Computed values

1. cubic IrRhSi [F-43m, no. 216]: r2SCAN formation energy -0.6 eV/atom
2. tetragonal Cu2GdLa3O8 [P4mm, no. 99]: r2SCAN formation energy -2.9 eV/atom
3. orthorhombic PdRhCa [Imma, no. 74]: r2SCAN formation energy -0.6 eV/atom
4. Pb4Sn2Ta2O13 [Imm2]: r2SCAN formation energy -2.1 eV/atom
5. tetragonal Ba2Se3 [I4_1md, no. 109]: r2SCAN+rVV10 formation energy -1.9 eV/atom
6. monoclinic RhY3Te [P2_1/m, no. 11]: r2SCAN+rVV10 formation energy -0.9 eV/atom
7. orthorhombic Pd3CaP [Aea2, no. 41]: r2SCAN formation energy -0.9 eV/atom
8. orthorhombic MnBi2Cs2S5 [Pnma, no. 62]: r2SCAN+rVV10 formation energy -1.0 eV/atom